DFT results

Na4SrAs2 [R-3m] by MACE-MPA-0 (machine-learned potential) => shear modulus (Hill average) 17.03 GPa, Young's modulus (Hill average) 43.11 GPa, elastic constant C11 61.59 GPa, elastic constant C12 25.80 GPa, elastic constant C13 15.60 GPa, elastic constant C33 45.01 GPa
Mg₂Se₃TeZn₂ [No. 6] by PET-OMAD-S (machine-learned potential) => shear modulus (Hill average) 17.28 GPa, Young's modulus (Hill average) 46.37 GPa, Poisson's ratio (Hill average) 0.342, longitudinal speed of sound in a polycrystal 4.045 km/s, transverse speed of sound in a polycrystal 1.984 km/s, elastic Debye temperature 224.8 K
NbTa3CN3 [P3m1] by PET-OMat-S (machine-learned potential) => shear modulus (Hill average) 198.8 GPa, Young's modulus (Hill average) 494.2 GPa, elastic constant C11 577.9 GPa, elastic constant C12 172.7 GPa, elastic constant C13 167.4 GPa, elastic constant C33 729.8 GPa
IrNbO₉W [No. 156] by PET-OMat-S (machine-learned potential) => shear modulus (Hill average) 99.55 GPa, Young's modulus (Hill average) 255.6 GPa, elastic constant C11 324.3 GPa, elastic constant C12 104.2 GPa, elastic constant C13 159.9 GPa, elastic constant C33 274.3 GPa
AlGaMgS₂SeTe [No. 1] by PET-OMAD-S+D3(BJ) (machine-learned potential) => shear modulus (Hill average) 19.15 GPa, Young's modulus (Hill average) 49.36 GPa, highest zone-centre vibration of the computed cell 429.5 cm⁻¹, energy of mixing from MgGaAlSe3Te and MgGaAlS3Te in the P1 structure 0.528 meV/atom, Poisson's ratio (Hill average) 0.289, longitudinal speed of sound in a polycrystal 4.057 km/s
Br₅Ca₂ClCs₂ [No. 38] by PBEsol => shear modulus (Hill average) 11.00 GPa, Young's modulus (Hill average) 28.29 GPa, highest zone-centre vibration of the computed cell 250.8 cm⁻¹, energy of mixing from CsCaCl3 and CsCaBr3 in the P4/mbm structure -0.490 meV/atom, Poisson's ratio (Hill average) 0.286, longitudinal speed of sound in a polycrystal 3.133 km/s
As₄CoZr₂ [No. 115] by PET-OMat-S (machine-learned potential) => shear modulus (Hill average) 42.01 GPa, Young's modulus (Hill average) 112.2 GPa, elastic constant C11 151.3 GPa, elastic constant C12 105.3 GPa, elastic constant C13 89.44 GPa, elastic constant C33 154.6 GPa
Pb₃SnTe₄ [No. 166] by PET-OMAD-S (machine-learned potential) => shear modulus (Hill average) 21.12 GPa, Young's modulus (Hill average) 53.79 GPa, elastic constant C11 68.09 GPa, elastic constant C12 18.20 GPa, elastic constant C13 33.19 GPa, elastic constant C33 50.65 GPa